Computed values

At the DFT-r2SCAN level, YNi2Ge (space group Pnma, #62) shows a principal component of the electric field gradient at the yttrium site of 5.52 ×10²¹ V/m², an EFG asymmetry (Y) of 0.56, a principal component of the electric field gradient at the nickel site of -1.94 ×10²¹ V/m², an EFG asymmetry (Ni) of 0.32, a Ni quadrupolar coupling constant CQ (absolute value) of 7.59 MHz and a maximum nickel nuclear quadrupole resonance (NQR) frequency of 3.86 MHz. According to r2SCAN+rVV10, Ag4GaTe5 (space group I4/m) has a principal component of the electric field gradient at the silver site of 1.99 ×10²¹ V/m², an EFG asymmetry (Ag) of 0.10, a principal component of the electric field gradient at the gallium site of 3.73 ×10²¹ V/m², an EFG asymmetry (Ga) of 0.00, a Ga quadrupolar coupling constant CQ (absolute value) of 15.4 MHz and a maximum gallium nuclear quadrupole resonance (NQR) frequency of 7.72 MHz.